## orthorhombic ReHoB4 (#55)
DFT-r2SCAN results
volume-specific absorption cross-section σ_abs/V of a small sphere in H₂O (400–700 nm): 12 μm²/μm³
volume-specific absorption cross-section σ_abs/V of a small sphere in H₂O (700–1350 nm): 5.0 μm²/μm³

## orthorhombic Pt2Mg3 (#71)
DFT-r2SCAN results
volume-specific absorption cross-section σ_abs/V of a small sphere in H₂O (400–700 nm): 19 μm²/μm³
volume-specific absorption cross-section σ_abs/V of a small sphere in H₂O (700–1350 nm): 7.7 μm²/μm³

## monoclinic Pd2Pa3Si4 (#12)
DFT-r2SCAN results
volume-specific absorption cross-section σ_abs/V of a small sphere in H₂O (400–700 nm): 15 μm²/μm³
volume-specific absorption cross-section σ_abs/V of a small sphere in H₂O (700–1350 nm): 5.2 μm²/μm³

## tetragonal NiTaZr2 (#123)
DFT-r2SCAN results
volume-specific absorption cross-section σ_abs/V of a small sphere in H₂O (400–700 nm): 15 μm²/μm³
volume-specific absorption cross-section σ_abs/V of a small sphere in H₂O (700–1350 nm): 3.0 μm²/μm³